compound  symmetry  case  functional  remark  result
Pb7Sn3  C2/m  +2% biaxial strain in the (001) plane, other dimensions held  DFT (PBEsol)  without LO-TO splitting  top zone-centre optical mode 77 cm⁻¹
PbSr₂Ge₃Sb₃As  Cm, No. 8  -  MACE-MPA-0 (machine-learned potential)  -  largest normal-mode wavenumber at the simulation cell's Brillouin-zone center 160.2 cm⁻¹; excess enthalpy over a mechanical mixture of Cm Sr₂Ge₄Sb₃As and Cm Sr₂Pb₄Sb₃As 25.10 meV atom⁻¹
HgPb₅Se₆  C2/m, No. 12  -  PET-MAD-S 1.6 (machine-learned potential)  -  formation energy per atom -0.58 eV per atom
AlGaNP  P1  +1.5% uniaxial strain along [100]  PET-MAD-S 1.6 (machine-learned potential)  -  ΔE vs. the undeformed cell 1.722 meV atom⁻¹; uniaxial stress σ (positive in tension) 2.389 GPa
ZnBe₂Se₃  Cc, No. 9  +3.6% biaxial strain in (001), no Poisson relaxation  DFT (PBEsol)  -  min. optical phonon freq. at Γ (imag. as negative) 74.90 cm⁻¹; orientationally averaged electronic relative permittivity ε_r,∞ 6.514; isotropically averaged refractive index n(λ → ∞) 2.552
DyKTe₂  R3̄m, No. 166  -  PBEsol+SOC  -  DOS within ~0.2 eV of E_F 1.713 states/eV per atom; largest atomic spin magnetic moment 4.580 μ_B; largest absolute orbital contribution to an atom's magnetic moment 2.662 μ_B
AlCo₃Mn₂  Cmmm, No. 65  -  r2SCAN meta-GGA  -  unit-cell edge length a 3.993 angstrom; lattice constant b 11.99 angstrom; unit-cell edge length c 2.855 angstrom; calculated density 7.619 g/cm³; average nearest-neighbor distance 2.447 angstrom
TaAlBa₂O₆  Fm3̄m, No. 225  -  B1WC  -  calculated E_g (direct) 5.068 eV
Mg2CdZnSe4  Cm  -0.8% biaxial strain in the (001) plane  DFT (PBEsol)  -  volume per atom 25.5 A^3/atom
PS  C2/c, No. 15  under 1 GPa  r²SCAN+D3(BJ)  without LO-TO splitting  top zone-centre optical mode 474 cm⁻¹
Cu₃Se₂  R32, No. 155  -  LAK  -  calculated energy gap 0.00 eV
Pd₃GeSi₂  P4/mmm, No. 123  -  HSE06 hybrid DFT  doubtful: it includes the strain energy of another functional's geometry  formation energy per atom -0.37 eV per atom
AuZr₂Hf  P4/mmm, No. 123  -  MS-B86bl  -  volume per atom 21.1 A^3/atom
ordered In₀.₅GaAl₀.₅NAs  Cm, No. 8  -  DFT (PBEsol)  -  Debye temperature Θ_D from the average sound velocity 371.2 K
Re₃Nb  P4₂/mmc, No. 131  -  HSE06 hybrid DFT  -  formation energy per atom -0.07 eV per atom
BeZnPb2Sb2As2  P1  -  optB86b-vdW  -  DOS within ~0.4 eV of E_F 0.178 states/eV per atom